Calculated properties

| formula | space group | system | method | remark | result |
|---|---|---|---|---|---|
| MgIrRuCoC | Pmmm | - | r²SCAN | - | bulk modulus B0 239 GPa |
| monoclinic Ag4Pt4ScY3 | Cm, monoclinic | +3.6% uniaxial strain along [100] | PET-MAD-S 1.6 (machine-learned potential) | - | elastic strain energy 6.247 meV/atom; uniaxial normal stress (compression negative) 2.807 GPa |
| orthorhombic BeGe2HgN4 | C222, orthorhombic | - | PET-MAD-S 1.6 (machine-learned potential) | - | atomic volume 16.2 A^3/atom |
| orthorhombic FeIrZn6 | Pmm2, orthorhombic | - | optPBE-vdW | not the ground state | magnetic moment per atom 0.24 Bohr magnetons per atom |
| Ti3In5 | Cmmm | - | r2SCAN+SOC | - | formation energy per atom -0.18 eV per atom |
| Ti2IrPtNi2Ga2 | P-4m2 | - | r²SCAN | - | N(E) within ~0.2 eV of EF 0.798 states/eV per atom |
| trigonal KP2TlZn2 | P-3m1, trigonal | - | optB88-vdW | - | electron effective mass m* 0.35 m_0 |
| tetragonal AlCrF6 | P4/mmm, tetragonal | spins 120° spiral | r²SCAN | - | max. atomic spin moment ms 2.344 μ_B; E − E(FM start) -25.49 meV per Cr atom |
| tetragonal Pd2PtTl | P4/mmm, tetragonal | +0.8% biaxial strain in the (001) plane | GGA-PBEsol | - | atomic volume 16.3 A^3/atom |
| PtZn2Al | P63/mmc | - | PET-OMat-S (machine-learned potential) | without LO-TO splitting | top zone-centre optical mode 339 1/cm |
| orthorhombic Al3As4In2P | Imm2, orthorhombic | +3% biaxial strain in the (001) plane, other dimensions held | GW (G₀W₀@HSE06) | - | computed lowest direct band-gap energy E_dir 1.697 eV |
| CsBe2I5 | C2 | - | GGA-PBEsol | - | bulk modulus B0 10 GPa |
| PbNb6Se16 | Amm2 | - | r²SCAN | - | formation energy per atom -0.57 eV per atom |
| monoclinic NaO4TlZn3 | Cm, monoclinic | - | MACE-MPA-0 (machine-learned potential) | - | bulk modulus B0 68 GPa |
| cubic H4Si | I-43m, cubic | -1.6% biaxial strain in the (111) plane | optPBE-vdW | - | computed energy gap 6.88 eV |
| Sc3Co2Al4 | P-6 | no spin | r²SCAN | - | atomic volume 16.3 A^3/atom |
| tetragonal HoPo | I4/mmm, tetragonal | +3% biaxial strain in the (001) plane | HSE | doubtful: the cells may be in different spin or electronic states, so their differences needn't come from the stated change | max. atomic spin moment ms 3.049 μ_B |
| monoclinic BaGd2Se3 | C2/m, monoclinic | -0.8% biaxial strain in the (100) plane | GGA-PBEsol | - | magnetic moment per atom 0.00 Bohr magnetons per atom |
| orthorhombic BiO4Sc | Cmmm, orthorhombic | - | r²SCAN | - | atomic volume 12.9 A^3/atom |
| cubic Mn3Sn | Pm-3m, cubic | - | r2SCAN+SOC | not the ground state | magnetic moment per atom 2.82 Bohr magnetons per atom |
| tetragonal Hg2SnTe4Zn | P-4m2, tetragonal | - | MGGAC | - | harmonic mean of the directional hole effective masses 0.742 m_0 |
| tetragonal Pt8Sn | I4/mmm, tetragonal | - | GGA-PBEsol | - | atomic volume 15.5 A^3/atom |
| trigonal SeSn2Te3Zn2 | P3m1, trigonal | - | r²SCAN | - | formation energy per atom -0.32 eV per atom |
| orthorhombic AuCa2Pt | Amm2, orthorhombic | +2.4% uniaxial strain along [100] | r²SCAN | - | d_max from Ca to its first coordination shell 3.087 Å; mean strain normal to the load axis -0.906 % |
| cubic Au2GaMg | Fm-3m, cubic | +1.6% biaxial strain in the (001) plane | r2SCAN+D4 | - | N(E) within ~0.2 eV of EF 0.269 states/eV per atom; mean Fermi speed 11.62 10⁵ m/s |
| orthorhombic AsBiCa2Cd | Cmc2_1, orthorhombic | - | DFT-LDA | - | computed lowest direct band-gap energy E_dir 0.209 eV |
| CaCoF5 | C2/m | -3% biaxial strain in the (001) plane | r²SCAN | - | max. atomic spin moment ms 3.212 μ_B; average of the two in-plane principal stresses (tension taken as positive) -8.267 GPa |
| rhombohedral Au2SeTa | R-3m, rhombohedral | - | GGA-PBEsol | - | softest optical mode frequency at q = 0 (negative if unstable) 36.16 1/cm |
| Ca5Pb4Al | P4/mmm | at 1 GPa | r²SCAN | - | computed energy gap 0.00 eV |
| trigonal Al6AsN2P3 | P3m1, trigonal | -1% biaxial strain in the (0001) plane | r²SCAN | - | elastic strain energy 2.371 meV/atom; average of the two in-plane principal stresses (tension taken as positive) -2.164 GPa |
| rhombohedral As2SeTe2 | R-3m, rhombohedral | - | DFT-LDA | - | formation energy per atom -0.07 eV per atom |
| RhCo2Ni | Pmm2 | +1.5% biaxial strain in the (001) plane, other dimensions held | GGA-PBEsol | - | N(E) within ~0.2 eV of EF 1.024 states/eV per atom; mean Fermi speed 2.814 10⁵ m/s; spin polarization P close to the Fermi level -39.60 %; max. atomic spin moment ms 1.803 μ_B; MAE (positive for easy axis) -0.010 meV/atom; E_MCA/V (easy axis positive) -0.137 MJ/m³ |